| Crystal | Symmetry | System | Functional | Result |
|---|---|---|---|---|
| Cu5CoSn2 | Pmm2 | at 2.5 GPa | PBE | longest center-to-vertex distance in the Cu coordination polyhedron 3.005 angstrom; volume change -1.999 % |
| FeCu2SiTe4 | Fmm2, orthorhombic | under biaxial strain of -0.8% in the (001) plane | PBEsol | longest center-to-vertex distance in the Cu coordination polyhedron 2.526 angstrom; strain along the (001) plane normal 0.965 % |
| Hg4Zn4CuCo | Cmm2, orthorhombic | -2.4% [100] uniaxial strain | PBE | longest center-to-vertex distance in the Cu coordination polyhedron 2.790 angstrom; average strain perpendicular to the loading direction 0.841 % |
| Cu8Cs3Se6 | C2/m, monoclinic | under biaxial strain of -0.5% in the (001) plane | PBEsol | longest center-to-vertex distance in the Cu coordination polyhedron 3.007 angstrom; strain along the (001) plane normal 0.266 % |
| CuNiRh2 | Cm, monoclinic | -1.5% [100] uniaxial strain | LDA | longest center-to-vertex distance in the Cu coordination polyhedron 2.640 angstrom; average strain perpendicular to the loading direction 0.614 % |
| Cu3Ni | Pmmm, orthorhombic | under biaxial strain of -3.6% in the (001) plane | PBE | longest center-to-vertex distance in the Cu coordination polyhedron 2.709 angstrom; strain along the (001) plane normal 4.008 % |
| CuNiCo | Imm2, orthorhombic | under biaxial strain of -1.5% in the (100) plane | PBEsol | longest center-to-vertex distance in the Cu coordination polyhedron 2.489 angstrom; strain along the (100) plane normal 1.211 % |
| CuCoSi2 | Pmn2_1, orthorhombic | under biaxial strain of -0.75% in the (100) plane | PBE | longest center-to-vertex distance in the Cu coordination polyhedron 2.720 angstrom |
| InCu7O4 | P2/m | +3% biaxial strain in the (100) plane | PBE | longest center-to-vertex distance in the Cu coordination polyhedron 1.906 angstrom; strain along the (100) plane normal -5.031 % |
| SnInCuO4 | Pmc2_1, orthorhombic | pressurized to 7.5 GPa | r²SCAN | longest center-to-vertex distance in the Cu coordination polyhedron 2.245 angstrom; volume change -5.058 % |
| CuZn4 | C2/m | +2% uniaxial strain along [100] | PBE | longest center-to-vertex distance in the Cu coordination polyhedron 2.728 angstrom; average strain perpendicular to the loading direction -0.434 % |
| cuprous chromite | C2/m, monoclinic | under biaxial strain of +0.5% in the (001) plane | PBEsol | longest center-to-vertex distance in the Cu coordination polyhedron 1.838 angstrom; strain along the (001) plane normal -0.309 % |
| RhCu3 | Cmme | - | PBEsol | longest center-to-vertex distance in the Cu coordination polyhedron 3.097 angstrom |
| Pd3AgCu2Sn2 | Pm | +0.8% biaxial strain in the (001) plane | PBE | longest center-to-vertex distance in the Cu coordination polyhedron 3.266 angstrom; strain along the (001) plane normal -0.921 % |
| CuBaF4 | Cmc2_1, orthorhombic | -2% [100] uniaxial strain | PBEsol | longest center-to-vertex distance in the Cu coordination polyhedron 2.138 angstrom |
| Co2AgCu | P2/m | +1.5% biaxial strain in the (001) plane | PBEsol | longest center-to-vertex distance in the Cu coordination polyhedron 2.630 angstrom; strain along the (001) plane normal -0.996 % |
| Cu6SbAsS8 | Pm | -1.2% biaxial strain in the (100) plane | PBE | longest center-to-vertex distance in the Cu coordination polyhedron 2.318 angstrom; strain along the (100) plane normal 0.738 % |
| Zn2CuNi | Pmmm, orthorhombic | under biaxial strain of +2.4% in the (010) plane | PBE | longest center-to-vertex distance in the Cu coordination polyhedron 2.782 angstrom; strain along the (010) plane normal -4.111 % |
| Sn2InCu3Ag2 | Pm, monoclinic | under biaxial strain of +2% in the (100) plane | r²SCAN | longest center-to-vertex distance in the Cu coordination polyhedron 2.989 angstrom; strain along the (100) plane normal -1.972 % |
| Ga4CuRu | Pmmm, orthorhombic | under biaxial strain of +1.5% in the (001) plane | LDA | longest center-to-vertex distance in the Cu coordination polyhedron 2.557 angstrom; strain along the (001) plane normal -1.087 % |
| Cu3Se2 | Cmm2, orthorhombic | under biaxial strain of -1.2% in the (001) plane | r²SCAN | longest center-to-vertex distance in the Cu coordination polyhedron 2.617 angstrom; strain along the (001) plane normal 1.459 % |
| SnCuNi2 | Ama2, orthorhombic | under biaxial strain of +1.2% in the (001) plane | PBEsol | longest center-to-vertex distance in the Cu coordination polyhedron 2.817 angstrom; strain along the (001) plane normal -1.122 % |
| AlCuNiMo | Pmmm, orthorhombic | under biaxial strain of +0.5% in the (001) plane | PBEsol | longest center-to-vertex distance in the Cu coordination polyhedron 2.648 angstrom; strain along the (001) plane normal -0.628 % |
| CuHgSBr | Pmma | +2% biaxial strain in the (100) plane | PBE | longest center-to-vertex distance in the Cu coordination polyhedron 2.799 angstrom; strain along the (100) plane normal -2.659 % |
| Cu3Ni2 | C2/m, monoclinic | under biaxial strain of -1% in the (001) plane | PBE | longest center-to-vertex distance in the Cu coordination polyhedron 2.575 angstrom; strain along the (001) plane normal 1.082 % |
| silver copper sulfide | Pnma, orthorhombic | +1.5% [010] uniaxial strain | PBE | longest center-to-vertex distance in the Cu coordination polyhedron 2.345 angstrom; average strain perpendicular to the loading direction -0.517 % |
| CuMgP | Pnma, orthorhombic | - | PBE | longest center-to-vertex distance in the Cu coordination polyhedron 2.477 angstrom |
| Sn2AuCu3Ag2 | Pm, monoclinic | under biaxial strain of +1% in the (001) plane | LDA | longest center-to-vertex distance in the Cu coordination polyhedron 2.997 angstrom; strain along the (001) plane normal -1.206 % |
| NiCu4La | Cmmm, orthorhombic | under biaxial strain of -2% in the (001) plane | PBEsol | longest center-to-vertex distance in the Cu coordination polyhedron 2.494 angstrom; strain along the (001) plane normal 1.705 % |
| CuCoNb | Imma, orthorhombic | under biaxial strain of -0.8% in the (001) plane | PBEsol | longest center-to-vertex distance in the Cu coordination polyhedron 2.385 angstrom; strain along the (001) plane normal 0.844 % |
| SnNiCu2 | Amm2, orthorhombic | under biaxial strain of -1% in the (001) plane | PBEsol | longest center-to-vertex distance in the Cu coordination polyhedron 2.871 angstrom; strain along the (001) plane normal 1.169 % |
| CuSbBr4 | P2/m | at 1 GPa | LDA | longest center-to-vertex distance in the Cu coordination polyhedron 2.599 angstrom; volume change -2.595 % |